Q: What does HSE06 give for a vanadium-for-S substitution in monazite-type calcium sulphate (1 in 4)?
A: The computed widest DOS gap near the Fermi level EF is 3.143 eV, the computed gap between the highest occupied and lowest unoccupied levels is 2.342 eV, the net μ_spin per cell is 1 μB and the largest on-site spin moment is 0.747 μB.

Q: What does BEEF-vdW give for a Ti-for-Zr substitution (9-fold site) in Zr2Ni2Si3 (P2_1/m) (1 in 8)?
A: The density of states N(E) averaged over approximately EF ± 0.4 eV is 0.502 states/eV per atom.

Q: What does PET-MAD-S 1.6 (machine-learned potential) give for the (100) surface of Pt2Au (I4/mmm) (4.2 Å film)?
A: The E_surf is 1.83 J/m^2.

Q: What does HSE06 give for Nb6CoRh (Pm-3)?
A: The average volume per atom is 16.4 Å^3/atom.

Task: estimate the r2SCAN+D4+SOC result for CaLa2Au6 (P6/mmm).
Answer: computed VBM–CBM gap 0.00 eV

Q: What does HSE06 give for Mo2CuAl3 (P6_3/mmc) (remark: doubtful: it includes the strain energy of another functional's geometry)?
A: The enthalpy of formation is -0.19 eV/atom.

Task: estimate the r2SCAN result for Nb2W2Mo3C7 (P3m1).
Answer: enthalpy of formation -0.23 eV/atom

Task: estimate the PBEsol result for Cd4Zn2Se5Te (Cm).
Answer: average volume per atom 27.2 Å^3/atom

Task: estimate the PET-OMat-S (machine-learned potential) result for neutral interstitial Bi in Sc2PBi (R3m) (28-atom cell, from the pure elements).
Answer: ΔEf 1.19 eV

Task: estimate the r2SCAN+rVV10 result for a Ru-for-Hf substitution in 1T-hafnium diselenide (P-3m1) (25% Ru).
Answer: net μ_spin per cell 1.916 μB and largest on-site spin moment 1.150 μB

Q: What does HSE06 give for the (100) surface of Pb5SSe3Te (I4mm) (8.7 Å film)?
A: The computed direct band gap is 1.584 eV.

Q: What does HSE06 give for the (11-20) surface of Ba2PI (R-3m) (11.7 Å film)?
A: The computed VBM–CBM gap is 1.69 eV.

Q: What does HSE12s give for the (110) surface of Ag2Cu3F8 (C2/m) (10.2 Å film)?
A: The computed VBM–CBM gap is 4.36 eV.

Task: estimate the OFR2 result for an Ag-for-Ti substitution in Ti3Pt (Pm-3n) (1 in 24) (remark: doubtful: it includes the strain energy of another functional's geometry).
Answer: ΔE_sub 0.88 eV

Task: estimate the HSE06 result for the (010) surface of Ba2CaUO6 (P2_1/c) (9.1 Å film).
Answer: ⟨dNN⟩ 2.140 Å, distance between the top and bottom atomic planes of the slab 8.109 Å and shortest interatomic distance d_min 1.906 Å

Q: What does HSEsol give for Mg2Au3Ag4 (C2/m)?
A: The density of states N(E) averaged over approximately EF ± 0.4 eV is 0.234 states/eV per atom.